DFT (r2SCAN) gives the (210) face of cubic PtSiS (P213) a surface energy σ of 1.6 J/m2. VASP (PBEsol with hybrid band edges) predicts that GaAs doped to 10^20.25 cm⁻³ with zinc, grown at 1000 °C in 10^−1 bar of hydrogen with the anion chemical potential a fraction 0.7 of the way from the anion-poor to the anion-rich limit, and subsequently annealed at 475 °C has a log₁₀ of the free-hole density nh in cm⁻³ of 20.19, an acceptor transition level relative to the VBM of 0.0223 eV, a log10(compensating charge concentration [cm^-3]) of 19.12 and a supersaturation in energy terms of -0.0935 eV. DFT (r2SCAN) gives KIr2B2H (P4/mmm) a formation enthalpy of -0.4 eV atom⁻¹. DFT (r2SCAN) predicts that rhombohedral IrRh3Ba2 (R-3m) has a mean atomic volume of 20 Å^3/atom. DFT-PBE predicts that the (331) face of cubic RhSi2 (Fm-3m) has an electron work function of 4.8 eV. HSE06, with the vacuum from r2SCAN+rVV10 predicts that the (0001) surface of CsSb4O6I (P6/mmm) has an IP (HSE06, most stable facet) of 6.22 eV and a HSE06 electron affinity of 2.93 eV. r2SCAN+rVV10 gives trigonal CuPbI3 (P-3m1) a ρ of 6.13 g/cm^3 and a cohesive energy of 2.80 eV atom⁻¹. DFT (r2SCAN) gives the (010) face of cristobalite-type phosphorus oxynitride (I212121) an ionization potential of 8.7 eV. band alignment in G0W0 (on r2SCAN's bands) predicts that the (010) face of orthorhombic ZnBePoTe (Pmn21) has an ionization energy (G0W0) of 5.38 eV and a one-shot GW electron affinity at the most stable facet of 3.20 eV. DFT (r2SCAN) predicts that trigonal Al4ErLa (P-3m1) has a formation enthalpy of -0.5 eV atom⁻¹. DFT (r2SCAN) predicts that tetragonal Ru2Mg2U (I4/mmm) has a total magnetic moment per atom of 0.0 Bohr magnetons per atom. DFT-PBEsol predicts that a 3C-BN voltage-blocking layer 17 µm thick with a dopant concentration of 2·10¹⁵ cm⁻³ has an energy relative to the constituent binaries of 0.0 meV/atom. DFT (r2SCAN) predicts that orthorhombic AlCu4Ca (Cmmm) has a ρ of 5.80 g/cm^3, a cohesive energy of 3.76 eV atom⁻¹ and a density of states at the Fermi level of 0.461 per eV per atom. r2SCAN+D4 gives trigonal ZrYLiTe4 (P3m1) a total magnetic moment per atom of 0.0 Bohr magnetons per atom. vdW-DF-cx gives monoclinic ordered SnTe0.25Se0.75 (Pm) a ρ of 6.32 g/cm^3 and a signed distance to the hull of all other phases (positive above) of 20 meV/atom. RPBE gives the (100) surface of NiAsP (P21/c) an adsorption energy of CH3 calculated with the RPBE functional of 0.73 eV, a RPBE adsorption energy of C of 3.08 eV and a RPBE adsorption energy of C relative to that of CH3 of 2.35 eV.